Calculated properties

vdW-DF2 predicts that the Pt₃Cu(110) surface (P4/mmm, #123) (5.8 Å thin film) has a density of states within about 0.2 eV of the Fermi level of 1.357 states/eV per atom.

PET-OMat-S (machine-learned potential) predicts that TaW₄Ir₅ (P4/mmm, #123) (remark: without LO-TO splitting) has a highest zone-center phonon of 192 cm⁻¹.

PET-OMat-S (machine-learned potential) gives the Ni₂AgIn₂(11-20) surface (P3m1, #156) (8.6 Å thin film) a surface energy of 0.91 J/m².

r2SCAN gives the CuNbO₃(010) surface (P-1, #2) (13.5 Å thin film) an ionization energy of 5.28 eV.

vdW-DF-C09 gives the Ti_Hf defect (site 1 of 2) in Hf₂InTe₄ (P2/m, #10) (1 of 8 replaced) (remark: doubtful: it includes the strain energy of another functional's geometry) a substitution energy of 0.31 eV.

BEEF-vdW gives the TiVN(100) surface (P4/nmm, #129) (4.5 Å thin film) a work function of 3.65 eV.

rev-vdW-DF2 gives V substituting for Nb (next to 13 Nb and 1 Pd) in Nb2Pd (P4/nmm) (1 in 16) (remark: doubtful: it includes the strain energy of another functional's geometry) a substitution energy of 0.26 eV.

r2SCAN predicts that the Rb_Cs defect in Cs₂Sb₂Al₂O₇ (P-3m1, #164) (1 of 6 replaced) has a substitution energy of 0.01 eV.

r2SCAN gives the CoAuSn₄(101) surface (P4/mmm, #123) (3.7 Å thin film) a work function of 4.37 eV.

r2SCAN gives the Rh₄Cu(110) surface (I4/m, #87) (8.4 Å thin film) a density of states within about 0.2 eV of the Fermi level of 1.516 states/eV per atom.

r2SCAN predicts that the K₂CuNbSe₄(010) surface (Fddd, #70) (10.0 Å thin film) has a surface energy of 0.25 J/m².

PBEsol gives the Er_Mg defect in ilmenite-type magnesium metagermanate (1 of 8 replaced) (remark: doubtful) a net spin moment of the cell of 2.518 μB and a largest spin moment on one atom of 2.434 μB.